Relaxed structures from a DFT study of these cases:
- a Si vacancy with added H near the interface of Si3N4 on Si(001)
- a Si vacancy near the interface of Si3N4 on Si(001)

They can include metastable forms and reference structures, such as a clean host or a free molecule. Learned potentials proposed many of the starting structures, and made any amorphous part.

A periodic cell (H19N72Si162, charge -1), relaxed in r2SCAN:
253
Lattice="11.5491 0 0 0 11.5491 0 0.5542 0.4135 28.1478" pbc="T T T"
N 6.873 3.54 0.029
Si 6.582 8.952 0.03
N 11.41 5.041 0.101
N 6.575 10.639 0.126
H 0.109 6.006 0.284
N 4.045 3.952 0.461
N 4.165 0.217 0.57
Si 9.729 0.463 0.794
Si 9.744 8.478 0.947
Si 9.926 4.565 0.978
Si 2.487 3.471 1.143
Si 5.647 3.803 1.211
Si 2.553 11.522 1.231
Si 2.819 7.72 1.329
Si 5.653 11.408 1.411
Si 5.221 7.832 1.537
Si 9.966 2.368 2.222
Si 2.124 5.661 2.355
Si 9.772 6.392 2.379
Si 5.883 5.805 2.516
Si 9.641 10.197 2.481
Si 5.988 1.913 2.577
Si 2.159 9.633 2.573
Si 2.264 1.807 2.7
Si 5.714 9.667 2.931
Si 8.029 2.148 3.732
Si 0.176 6.038 3.718
Si 0.195 2.133 3.798
Si 7.872 6.038 3.781
Si 0.094 9.858 3.782
Si 3.961 5.758 3.898
Si 7.827 9.826 3.953
Si 4.137 1.916 4.058
Si 3.833 9.716 4.221
Si 0.164 4.087 5.133
Si 7.915 4.061 5.131
Si 0.151 0.201 5.204
Si 7.88 0.246 5.231
Si 0.146 7.899 5.171
Si 4.028 3.908 5.312
Si 3.927 7.683 5.332
Si 7.837 7.866 5.26
Si 3.986 0.102 5.495
Si 9.805 4.029 6.547
Si 9.79 0.147 6.614
Si 2.045 4.003 6.586
Si 5.998 4.003 6.575
Si 2.002 7.815 6.64
Si 5.906 7.811 6.616
Si 9.781 7.821 6.592
Si 1.996 0.172 6.701
Si 5.991 0.156 6.688
Si 9.784 2.11 7.942
Si 2.014 2.117 8.005
Si 5.947 2.111 7.991
Si 2.024 5.897 7.993
Si 5.927 5.9 7.978
Si 9.768 5.904 7.991
Si 2.038 9.739 7.998
Si 5.936 9.73 7.987
Si 9.772 9.739 7.979
Si 3.981 2.107 9.317
Si 7.871 2.098 9.336
Si 3.977 5.912 9.325
Si 3.987 9.741 9.331
Si 11.661 2.102 9.374
Si 7.817 5.893 9.364
Si 11.681 5.882 9.383
Si 7.837 9.707 9.363
Si 11.684 9.708 9.378
Si 3.979 11.693 10.632
Si 7.83 11.691 10.643
Si 3.96 4.011 10.715
Si 3.979 7.811 10.726
Si 11.682 11.68 10.663
Si 7.796 3.985 10.76
Si 11.683 3.996 10.786
Si 7.807 7.79 10.766
Si 11.69 7.781 10.78
Si 9.747 11.639 11.986
Si 2.069 11.701 12.002
Si 5.891 11.717 11.991
Si 5.83 3.935 12.134
Si 2.089 3.993 12.149
Si 9.73 4.031 12.096
Si 9.735 7.756 12.116
Si 2.089 7.786 12.154
Si 5.863 7.787 12.153
Si 9.687 2.031 13.278
Si 2.082 2.016 13.442
Si 9.74 9.727 13.37
Si 2.054 9.806 13.379
Si 5.908 9.831 13.365
Si 5.679 1.972 13.498
Si 5.864 5.821 13.553
Si 2.127 5.868 13.61
Si 9.764 5.887 13.584
Si 7.739 1.966 14.57
Si 11.611 2.048 14.58
Si 7.824 9.713 14.727
Si 11.659 9.769 14.709
Si 3.985 9.928 14.716
Si 7.788 5.794 14.927
Si 11.728 5.915 14.957
Si 3.775 1.838 15.118
Si 4.042 5.738 15.089
Si 4.268 7.996 15.887
Si 7.709 11.689 15.992
Si 11.464 11.744 15.955
Si 7.83 3.702 16.101
Si 11.697 3.821 16.087
Si 7.842 7.81 16.162
Si 0.348 7.963 16.207
Si 3.93 3.707 16.62
Si 3.647 11.275 16.728
H 1.109 0.288 16.812
H 9.633 9.786 17.056
Si 2.53 8.558 17.242
Si 9.593 0.72 17.3
Si 9.787 3.176 17.288
Si 9.826 8.313 17.286
Si 5.994 8.425 17.479
Si 5.904 11.583 17.533
Si 6.133 3.163 17.665
Si 1.765 3.391 17.764
N 2.57 10.235 17.89
N 6.182 10.004 18.264
N 6.263 1.492 18.506
N 1.581 1.882 18.467
N 2.85 7.36 18.464
H 6.375 6.459 18.687
N 5.734 7.249 18.723
N 9.8 4.03 18.873
N 6.628 4.31 18.948
N 1.284 4.709 18.92
H 11.63 7.341 18.896
H 6.997 9.972 18.886
N 11.371 9.995 19.209
Si 4.227 6.796 19.383
Si 10.127 11.229 19.356
N 4 5.084 19.465
Si 1.444 7.416 19.462
Si 1.552 10.302 19.468
Si 10.052 8.773 19.571
Si 8.225 4.091 19.663
Si 11.341 4.31 19.755
Si 0.906 1.498 19.95
N 9.011 10.126 20.119
Si 6.441 1.705 20.245
Si 5.354 4.299 20.206
N 10.825 0.9 20.263
Si 2.417 4.974 20.274
N 1.863 8.885 20.336
H 10.176 1.638 20.516
N 7.842 2.652 20.624
N 1.817 11.628 20.605
N 5.121 2.712 20.729
N 0.553 3.023 20.677
N 1.763 6.474 20.808
N 9.422 7.809 20.938
H 6.26 8.746 20.942
H 4.091 10.242 20.858
N 8.4 5.096 21.07
N 4.213 7.208 21.153
N 10.968 5.128 21.277
Si 2.659 7.859 21.441
N 6.046 0.598 21.543
Si 8.486 9.267 21.54
H 6.512 5.807 21.592
N 6.749 9.298 21.646
N 5.78 5.111 21.678
Si 9.624 6.197 21.651
N 3.058 4.449 21.823
N 4.064 10.411 21.865
Si 11.276 3.546 22.045
Si 8.324 3.635 21.983
Si 2.709 11.51 22.129
Si 4.913 1.815 22.18
Si 4.284 5.75 22.197
Si 5.779 10.593 22.272
N 3.2 1.61 22.38
N 9.81 2.822 22.374
H 11.61 8.836 22.49
Si 2.519 3.145 22.824
H 11.038 11.654 22.781
N 11.339 8.019 23.025
N 2.433 8.163 23.037
N 0.838 3.08 23.226
N 9.021 9.579 23.212
N 9.303 6.463 23.397
N 8.014 3.846 23.7
N 2.123 10.889 23.737
N 5.468 2.049 23.837
Si 9.851 8.117 23.809
N 10.921 11.577 23.793
N 8.253 0.975 23.861
Si 9.128 2.451 23.891
N 4.229 5.993 23.913
Si 1.154 7.476 23.869
N 6.107 10.828 23.994
N 1.385 5.836 24.078
H 4.445 7.946 24.221
Si 9.265 11.112 24.166
Si 2.7 9.307 24.257
Si 6.619 0.896 24.443
N 3.11 3.561 24.366
H 0.607 5.341 24.503
Si 8.41 5.367 24.46
Si 2.842 5.234 24.736
N 4.324 8.854 24.66
Si 0.84 11.576 24.735
Si 12.001 2.775 24.838
N 7.055 6.328 24.881
Si 5.505 5.671 25.008
N 10.293 2.544 25.069
Si 4.484 2.822 25.068
N 1.449 8.475 25.274
Si 5.582 9.786 25.268
N 1.317 1.517 25.527
N 10.132 8.417 25.537
N 5.255 4.169 25.789
N 8.843 10.854 25.849
N 11.961 4.119 25.899
N 9.128 4.923 26.003
N 11.932 10.739 26.112
N 6.598 1.012 26.191
Si 10.32 3.76 26.238
Si 11.705 9.059 26.22
N 3.947 1.757 26.321
N 7.008 8.856 26.278
Si 8.853 9.24 26.34
Si 6.784 7.093 26.44
N 2.826 5.361 26.485
N 4.767 10.594 26.504
N 5.205 6.547 26.568
Si 2.324 1.74 26.934
H 4.034 10.058 26.948
Si 5.052 0.645 26.994
Si 8.021 11.944 27.03
Si 4.455 5.088 27.066
Si 1.43 4.6 27.157
H 10.261 3.279 27.618
Si 8.591 5.097 27.674
N 7.795 6.595 27.695
Si 12.017 11.093 27.794
N 9.045 1.337 27.907
N 2.066 3.201 27.935
H 2.986 8.306 28.046
N 11.625 9.268 27.995
N 2.052 11.9 27.984
H 7.771 2.986 28.123
H 8.403 7.32 28.065
N 8.867 9.007 28.051

A periodic cell (H19N72Si162, charge -1), relaxed in r2SCAN:
253
Lattice="11.5491 0 0 0 11.5491 0 0.5542 0.4135 28.1478" pbc="T T T"
N 6.87 3.541 0.026
Si 6.579 8.954 0.032
N 11.408 5.04 0.096
N 6.571 10.642 0.121
H 0.113 6.002 0.285
N 4.044 3.951 0.462
N 4.164 0.219 0.569
Si 9.727 0.464 0.793
Si 9.739 8.479 0.95
Si 9.925 4.566 0.977
Si 2.486 3.471 1.144
Si 5.647 3.805 1.212
Si 2.553 11.523 1.232
Si 2.818 7.724 1.329
Si 5.652 11.412 1.41
Si 5.219 7.835 1.537
Si 9.967 2.37 2.22
Si 2.125 5.665 2.355
Si 9.772 6.394 2.377
Si 5.884 5.809 2.515
Si 9.64 10.201 2.479
Si 5.989 1.918 2.577
Si 2.161 9.637 2.574
Si 2.265 1.809 2.701
Si 5.717 9.673 2.929
Si 8.032 2.154 3.731
Si 0.178 6.045 3.716
Si 0.196 2.14 3.797
Si 7.873 6.044 3.779
Si 0.097 9.867 3.778
Si 3.964 5.764 3.898
Si 7.828 9.834 3.952
Si 4.139 1.923 4.058
Si 3.837 9.723 4.22
Si 0.168 4.096 5.131
Si 7.919 4.068 5.129
Si 0.154 0.209 5.204
Si 7.885 0.255 5.229
Si 0.151 7.91 5.166
Si 4.034 3.916 5.313
Si 3.934 7.691 5.33
Si 7.842 7.875 5.255
Si 3.991 0.11 5.495
Si 9.808 4.04 6.544
Si 9.795 0.158 6.612
Si 2.049 4.013 6.584
Si 6.006 4.013 6.574
Si 2.007 7.826 6.636
Si 5.914 7.822 6.614
Si 9.789 7.835 6.584
Si 2.001 0.182 6.699
Si 5.998 0.166 6.688
Si 9.79 2.122 7.939
Si 2.021 2.128 8.004
Si 5.957 2.122 7.991
Si 2.032 5.909 7.99
Si 5.942 5.911 7.976
Si 9.778 5.922 7.981
Si 2.045 9.748 7.995
Si 5.947 9.74 7.987
Si 9.779 9.751 7.976
Si 3.991 2.121 9.314
Si 7.882 2.112 9.338
Si 3.99 5.926 9.317
Si 3.997 9.753 9.326
Si 11.667 2.115 9.37
Si 7.836 5.918 9.359
Si 11.686 5.896 9.375
Si 7.849 9.722 9.364
Si 11.691 9.72 9.374
Si 3.99 0.157 10.627
Si 7.846 0.156 10.647
Si 3.978 4.029 10.707
Si 7.824 4.01 10.75
Si 3.991 7.824 10.721
Si 11.691 11.693 10.659
Si 11.693 4.012 10.778
Si 7.82 7.81 10.773
Si 11.693 7.792 10.773
Si 5.903 0.187 11.986
Si 2.079 11.717 11.994
Si 9.765 11.652 11.994
Si 2.101 4.011 12.131
Si 5.862 3.97 12.111
Si 9.75 4.038 12.102
Si 2.095 7.799 12.137
Si 9.75 7.783 12.129
Si 5.871 7.813 12.157
Si 9.734 2.037 13.295
Si 2.114 2.043 13.421
Si 2.052 9.812 13.359
Si 9.767 9.754 13.398
Si 5.907 9.858 13.376
Si 5.728 2.017 13.463
Si 5.875 5.843 13.55
Si 2.13 5.884 13.593
Si 9.767 5.901 13.579
Si 7.773 1.966 14.563
Si 11.663 2.007 14.604
Si 7.831 9.736 14.729
Si 11.696 9.823 14.739
Si 3.963 9.969 14.707
Si 7.796 5.808 14.933
Si 11.733 5.938 14.943
Si 3.842 1.851 15.051
Si 4.039 5.776 15.076
Si 4.229 8.034 15.891
Si 7.742 11.702 16.007
Si 7.836 3.701 16.095
Si 11.677 3.837 16.053
Si 11.763 11.76 16.054
Si 7.826 7.83 16.162
Si 0.344 7.977 16.202
Si 3.953 3.718 16.567
Si 3.512 11.332 16.667
H 9.648 9.796 17.072
Si 9.718 0.69 17.249
Si 9.795 3.159 17.279
Si 9.816 8.315 17.281
Si 2.501 8.559 17.279
Si 5.96 8.445 17.466
Si 5.837 11.605 17.484
Si 6.131 3.167 17.654
Si 1.766 3.513 17.708
H 1.7 1.193 17.836
N 2.512 10.207 17.961
N 6.12 10.031 18.234
N 6.229 1.501 18.488
N 1.526 1.948 18.501
N 2.824 7.344 18.487
H 6.37 6.492 18.692
N 5.713 7.269 18.72
N 9.801 4.02 18.871
N 6.626 4.311 18.943
N 1.286 4.694 18.942
H 11.612 7.307 18.92
H 6.937 10.017 18.855
N 11.337 9.971 19.262
Si 10.092 11.21 19.346
Si 4.216 6.796 19.385
N 3.998 5.08 19.467
Si 1.424 7.4 19.49
Si 1.517 10.253 19.493
Si 10.016 8.76 19.571
Si 8.219 4.083 19.656
Si 11.322 4.31 19.755
Si 0.84 1.466 20.032
N 8.962 10.114 20.106
Si 6.423 1.698 20.227
Si 5.357 4.296 20.202
N 10.772 0.884 20.284
Si 2.429 4.97 20.29
N 1.824 8.859 20.387
H 10.116 1.629 20.498
N 7.832 2.642 20.614
N 1.783 11.62 20.61
N 5.111 2.711 20.725
N 0.543 3.015 20.672
N 1.755 6.45 20.829
H 4.079 10.245 20.847
N 9.4 7.801 20.943
H 6.242 8.747 20.935
N 8.397 5.085 21.065
N 4.206 7.196 21.16
N 10.961 5.121 21.276
N 6.031 0.592 21.532
Si 2.651 7.835 21.462
Si 8.463 9.261 21.539
H 6.511 5.804 21.59
N 5.784 5.104 21.677
Si 9.61 6.192 21.653
N 6.726 9.285 21.653
N 3.064 4.433 21.829
N 4.048 10.407 21.856
Si 11.268 3.546 22.048
Si 8.312 3.625 21.978
Si 2.7 11.501 22.138
Si 4.907 1.811 22.174
Si 4.289 5.74 22.202
Si 5.765 10.589 22.269
N 3.191 1.602 22.375
N 9.803 2.818 22.368
H 11.609 8.813 22.474
Si 2.517 3.136 22.832
H 11.032 11.63 22.78
N 11.335 8.01 23.028
N 2.433 8.144 23.056
N 0.833 3.072 23.221
N 9.01 9.574 23.207
N 9.296 6.457 23.396
N 8.008 3.84 23.696
N 2.115 10.878 23.738
N 5.461 2.047 23.831
Si 9.844 8.114 23.807
N 10.914 11.569 23.792
N 8.246 0.971 23.854
Si 9.122 2.446 23.887
N 4.228 5.983 23.915
Si 1.145 7.467 23.881
N 6.096 10.827 23.989
N 1.378 5.826 24.084
H 4.444 7.943 24.222
Si 9.256 11.107 24.162
Si 2.693 9.296 24.268
Si 6.613 0.893 24.438
N 3.103 3.554 24.372
H 0.606 5.331 24.519
Si 8.405 5.36 24.46
Si 2.839 5.229 24.739
N 4.321 8.85 24.663
Si 0.832 11.57 24.736
Si 11.997 2.768 24.837
N 7.052 6.324 24.88
Si 5.503 5.664 25.011
N 10.289 2.539 25.064
Si 4.482 2.817 25.07
N 1.441 8.469 25.283
Si 5.579 9.784 25.269
N 1.314 1.511 25.523
N 10.124 8.415 25.535
N 5.253 4.163 25.79
N 8.835 10.852 25.844
N 11.958 4.111 25.899
N 9.125 4.917 26
N 11.926 10.736 26.114
N 6.595 1.012 26.186
Si 10.315 3.753 26.238
Si 11.696 9.057 26.225
N 3.944 1.751 26.318
N 7.003 8.854 26.275
Si 8.846 9.239 26.339
Si 6.782 7.092 26.439
N 2.824 5.358 26.485
N 4.764 10.593 26.503
N 5.204 6.542 26.568
Si 2.321 1.735 26.933
Si 5.051 0.643 26.994
H 4.04 10.053 26.959
Si 8.019 11.944 27.026
Si 4.452 5.084 27.068
Si 1.427 4.595 27.158
H 10.256 3.274 27.617
Si 8.591 5.097 27.673
N 7.796 6.596 27.69
Si 12.013 11.092 27.797
N 9.046 1.336 27.9
N 2.065 3.197 27.934
H 2.987 8.314 28.046
N 8.863 9.009 28.05
N 11.62 9.266 27.998
N 2.05 11.897 27.983
H 7.766 2.988 28.12
H 8.4 7.322 28.065

A periodic cell (H19N72Si162, charge -1), relaxed in r2SCAN:
253
Lattice="11.5491 0 0 0 11.5491 0 0.5542 0.4135 28.1478" pbc="T T T"
N 6.873 3.533 0.03
Si 6.574 8.946 0.029
N 11.412 5.031 0.098
N 6.571 10.633 0.121
H 0.119 5.994 0.279
N 4.046 3.942 0.46
N 4.168 0.216 0.571
Si 9.728 0.458 0.788
Si 9.736 8.471 0.95
Si 9.927 4.565 0.979
Si 2.49 3.462 1.143
Si 5.649 3.801 1.212
Si 2.558 11.519 1.235
Si 2.828 7.723 1.333
Si 5.658 11.41 1.41
Si 5.226 7.834 1.545
Si 9.973 2.371 2.218
Si 2.136 5.664 2.355
Si 9.781 6.395 2.378
Si 5.893 5.808 2.516
Si 9.648 10.201 2.475
Si 5.997 1.918 2.58
Si 2.176 9.637 2.58
Si 2.276 1.809 2.707
Si 5.728 9.675 2.932
Si 8.041 2.163 3.733
Si 0.192 6.054 3.712
Si 0.206 2.151 3.796
Si 7.884 6.051 3.78
Si 0.11 9.88 3.772
Si 3.976 5.771 3.902
Si 7.84 9.844 3.953
Si 4.151 1.932 4.065
Si 3.853 9.731 4.227
Si 0.184 4.11 5.131
Si 7.936 4.081 5.134
Si 0.171 0.221 5.2
Si 7.901 0.265 5.231
Si 0.175 7.925 5.154
Si 4.053 3.929 5.322
Si 3.957 7.699 5.336
Si 7.861 7.885 5.255
Si 4.01 0.12 5.501
Si 9.829 4.064 6.547
Si 9.815 0.174 6.61
Si 2.065 4.032 6.588
Si 6.027 4.034 6.587
Si 2.026 7.844 6.633
Si 5.939 7.836 6.621
Si 9.819 7.857 6.57
Si 2.017 0.198 6.699
Si 6.018 0.181 6.693
Si 9.816 2.141 7.932
Si 2.042 2.146 8.003
Si 5.981 2.138 7.996
Si 2.053 5.935 7.992
Si 5.974 5.936 7.997
Si 9.817 5.959 7.976
Si 2.069 9.766 7.994
Si 5.973 9.756 7.993
Si 9.809 9.764 7.97
Si 4.012 2.144 9.313
Si 7.915 2.136 9.334
Si 4.007 5.96 9.323
Si 4.02 9.775 9.328
Si 11.688 2.139 9.368
Si 11.714 5.928 9.388
Si 7.893 5.968 9.365
Si 7.885 9.741 9.36
Si 11.717 9.739 9.374
Si 4.021 0.179 10.625
Si 7.886 0.173 10.636
Si 11.721 0.165 10.652
Si 4.006 4.059 10.698
Si 7.895 4.051 10.726
Si 4.006 7.858 10.737
Si 11.732 4.035 10.779
Si 11.727 7.827 10.794
Si 7.844 7.857 10.803
Si 2.103 0.2 11.987
Si 5.95 0.221 11.963
Si 5.934 4.065 12.04
Si 9.803 11.671 11.996
Si 2.132 4.032 12.136
Si 9.802 4.051 12.12
Si 2.12 7.839 12.18
Si 9.789 7.816 12.155
Si 5.877 7.864 12.181
Si 9.8 2.033 13.325
Si 5.852 2.13 13.331
Si 2.249 2.058 13.419
Si 9.778 9.802 13.436
Si 2.094 9.878 13.397
Si 5.889 9.918 13.395
Si 5.871 5.878 13.55
Si 2.164 5.898 13.609
Si 9.778 5.92 13.587
Si 7.819 2.002 14.555
Si 11.787 2.081 14.61
Si 7.821 9.757 14.734
Si 11.743 9.819 14.799
Si 3.974 10.129 14.776
Si 4.103 1.847 14.888
Si 7.791 5.827 14.92
Si 11.745 5.942 14.932
Si 4.053 5.763 15.113
Si 4.202 8.078 15.851
Si 11.395 0.279 15.999
Si 7.647 11.723 15.986
Si 7.819 3.732 16.097
Si 11.677 3.865 16.079
Si 7.788 7.84 16.153
Si 11.863 7.947 16.23
Si 3.945 3.602 16.545
H 2.559 0.76 16.578
Si 3.444 11.174 16.922
H 9.625 9.785 17.071
Si 9.537 0.746 17.339
Si 9.766 3.193 17.278
Si 9.773 8.302 17.28
Si 2.47 8.481 17.279
Si 5.914 8.45 17.459
Si 5.785 11.626 17.501
Si 6.114 3.161 17.653
Si 1.689 3.282 17.733
N 2.43 10.108 18.002
N 6.099 10.036 18.222
N 1.205 1.77 18.357
N 6.235 1.496 18.497
N 2.789 7.286 18.486
H 6.352 6.501 18.684
N 5.678 7.264 18.705
H 6.932 10.02 18.823
N 9.793 4.009 18.875
N 6.627 4.296 18.947
N 1.298 4.588 18.936
H 11.582 7.239 18.905
N 11.275 9.944 19.259
Si 4.194 6.76 19.378
Si 10.029 11.173 19.394
N 4.002 5.045 19.457
Si 1.387 7.339 19.49
Si 1.451 10.212 19.524
Si 9.967 8.722 19.57
Si 8.215 4.063 19.666
Si 11.332 4.239 19.762
Si 0.753 1.409 19.95
N 8.894 10.063 20.098
Si 6.419 1.679 20.237
Si 5.357 4.274 20.203
Si 2.43 4.913 20.264
N 10.699 0.815 20.354
N 1.752 8.799 20.396
H 10.06 1.553 20.634
N 7.825 2.62 20.623
N 1.739 11.586 20.602
N 5.106 2.689 20.729
N 0.508 2.936 20.686
N 1.74 6.387 20.817
H 4.054 10.203 20.845
N 9.381 7.765 20.948
H 6.206 8.709 20.951
N 8.39 5.059 21.078
N 4.177 7.167 21.149
N 10.957 5.073 21.277
N 6.017 0.563 21.53
Si 2.613 7.784 21.457
H 6.499 5.79 21.594
Si 8.426 9.218 21.551
N 5.774 5.088 21.677
Si 9.614 6.153 21.658
N 6.692 9.243 21.672
N 3.058 4.396 21.82
N 4.023 10.385 21.85
Si 8.302 3.601 21.99
Si 11.256 3.499 22.054
Si 2.668 11.48 22.12
Si 4.89 1.784 22.173
Si 4.272 5.711 22.195
Si 5.738 10.562 22.27
N 3.177 1.572 22.369
N 9.786 2.788 22.386
H 11.6 8.784 22.468
Si 2.502 3.106 22.827
H 11.02 11.616 22.78
N 11.323 7.984 23.026
N 2.419 8.112 23.052
N 0.822 3.048 23.233
N 8.994 9.546 23.208
N 9.295 6.429 23.4
N 7.995 3.818 23.708
N 2.096 10.855 23.731
N 5.45 2.025 23.828
Si 9.835 8.088 23.808
N 10.902 11.547 23.793
N 8.233 0.947 23.856
Si 9.108 2.423 23.902
N 4.216 5.962 23.909
Si 1.132 7.441 23.883
N 6.077 10.807 23.989
N 1.367 5.801 24.084
H 4.428 7.923 24.229
Si 9.246 11.085 24.161
Si 2.678 9.275 24.256
Si 6.599 0.871 24.436
N 3.095 3.53 24.366
H 0.594 5.3 24.509
Si 8.397 5.34 24.464
Si 2.83 5.204 24.734
N 4.304 8.833 24.664
Si 0.823 11.55 24.734
Si 11.986 2.745 24.846
N 7.045 6.309 24.878
Si 5.495 5.648 25.003
N 10.276 2.517 25.079
Si 4.475 2.799 25.065
N 1.429 8.447 25.281
Si 5.563 9.767 25.27
N 1.307 1.489 25.529
N 10.117 8.397 25.536
N 5.247 4.146 25.784
N 8.831 10.835 25.845
N 11.95 4.088 25.908
N 9.121 4.905 26.004
N 11.924 10.717 26.115
N 6.589 0.995 26.183
Si 10.307 3.737 26.245
Si 11.69 9.039 26.225
N 3.939 1.736 26.318
N 6.995 8.84 26.277
Si 8.839 9.222 26.34
Si 6.773 7.077 26.436
N 2.819 5.337 26.481
N 4.758 10.576 26.511
N 5.195 6.527 26.562
Si 2.318 1.719 26.934
Si 5.048 0.629 26.994
H 4.021 10.046 26.956
Si 8.016 11.932 27.023
Si 4.449 5.068 27.062
Si 1.424 4.578 27.158
H 10.243 3.271 27.628
Si 8.59 5.091 27.675
N 7.787 6.585 27.69
Si 12.013 11.077 27.796
N 9.043 1.325 27.898
N 2.066 3.183 27.938
N 11.617 9.252 27.999
N 2.051 11.884 27.99
H 7.768 2.979 28.124
H 8.388 7.314 28.065
H 2.996 8.315 28.051
N 8.858 8.997 28.051
